First-principles data

AlAsIrPt (space group #31) was studied in MACE-MPA-0 (machine-learned potential), where its lowest Γ-point phonon frequency excluding acoustic modes (imaginary reported as negative) equals 58.15 cm^-1.
TiPBr (space group P3m1) (-1% biaxial strain in the (0001) plane) was studied in GW (G0W0 from PBE), where its calculated energy band gap equals 1.46 eV.
Within PBE+D3(BJ), HfSn2S6 (space group C2/m) (at 6 GPa) is found to have an a-axis length of 12.33 Å, a b lattice parameter of 3.567 Å, a c of 8.277 Å, a ρ of 5.658 g/cm3, an average nearest-neighbor distance ⟨dNN⟩ of 2.527 Å and a shortest S–X distance (X in the first shell) of 2.512 Å.
ordered Ge0.5Si4.5C (space group #8) (-3% equibiaxial strain in (010)) was studied in DFT (PBEsol), where its average DOS within approximately ±0.4 eV of the Fermi level equals 0.128 states/eV per atom, its energy relative to the unstrained structure equals 21.82 meV atom⁻¹ and its direction-averaged in-plane stress σip (positive for tension) equals -7.030 GPa.
Mg4O8SiSn (space group #216) was studied in optB88-vdW (remark: doubtful), where its reciprocal of the direction-averaged inverse hole effective mass equals 3.663 m_e.
Hf2O8TiW (space group #35) (ε_[001] = -3.6%, uniaxial) was studied in DFT-LDA, where its magnetization M equals 0.00 μ_B/atom.
CGe2Si (space group #187) (at a pressure of 0.5 GPa) was studied in DFT-LDA, where its lowest Γ-point phonon frequency excluding acoustic modes (imaginary reported as negative) equals -210.7 cm^-1.
Within DFT (PBE), wurtzite ZnS (space group P63mc) (+2% biaxial strain in the (0001) plane) is found to have an energy relative to the unstrained structure of 6.345 meV atom⁻¹ and a direction-averaged in-plane stress σip (positive for tension) of 2.807 GPa.
Within DFT (PBE), ordered Hf0.5Ti0.5O2 (space group #119) (at a pressure of 10 GPa) is found to have a ΔV/V of -5.067 %.
Within DFT (PBEsol), AgIn2SbSn2 (space group #187) is found to have a calculated energy band gap of 0.00 eV.
Within GLLB-SC, C6PbSi5 (space group #8) is found to have a reciprocal of the direction-averaged inverse hole effective mass of 0.546 m_e.
Within EAM (force field), Fe2CoPd (space group P4/mmm) (-2.4% biaxial strain in the (001) plane) is found to have an atomic volume of 12.3 Å³ per atom.
Within DFT-LDA, ordered Sn0.5Si0.5O2 (space group #65) ((001) plane strained biaxially by +1%, remaining dimensions unchanged) is found to have a calculated energy band gap of 2.17 eV.
GeN4O2SiTi2 (space group #1) (+1% equibiaxial strain in (001)) was studied in r²SCAN+rVV10, where its calculated energy band gap equals 2.82 eV.
Within PET-OMat-S (machine-learned potential), La2MgP2Te (space group #187) (remark: without LO-TO splitting) is found to have a maximum zone-center phonon frequency (no LO-TO splitting) of 486 cm^-1.
Within DFT-LDA, ordered Hf0.25Ti0.75O2 (space group #10) (-1% equibiaxial strain in (100)) is found to have an atomic volume of 10.5 Å³ per atom.